First-principles data

Formula & Symmetry & Method & Remark & ΔHf [eV atom⁻¹] \\
\hline
rhombohedral BiAg3Rb2CsSb & R3m, rhombohedral & PET-MAD-S 1.6 (machine-learned potential) & - & -0.39 \\
tetragonal intermetallic MnNi3 & I4/mmm, tetragonal & DFT-LDA & not the ground state; doubtful: it includes the strain energy of another functional's geometry & 0.02 \\